Simulation summary

Within DFT (r2SCAN), a substitutional nickel impurity in cubic diamond (carbon) (charge state +1, 1 unpaired electron) (remark: rough, as its spin state depends on the k-points; rough, as a distortion around the defect is nearly unstable) is found to have a radial force constant of the shortest Ni–C pair of 23.9 eV/Å² and a k_stretch(Ni–C) for the 2nd–4th closest C atoms to Ni of 22.0 eV/Å².